With SCAN, we obtain for TlInPd₂F₆ in Fm3̄m, #225 (remark: doubtful: it includes the strain energy of another functional's geometry) an enthalpy of mixing ΔH_mix from the Pm3̄m end members TlPdF₃ and InPdF₃ of -0.149 meV per atom.